formula & space group & theory & interband ε2 (0.5 eV) & interband ε2 (0.75 eV) & interband ε2 (1 eV) & interband ε2 (1.25 eV) & interband ε2 (1.5 eV) & interband ε2 (2 eV) \\
\hline
MnCu2SbO4 & P-3m1, #164 & r2SCAN+U & 8.0 & 3.1 & 2.4 & 4.5 & 7.4 & 4.0 \\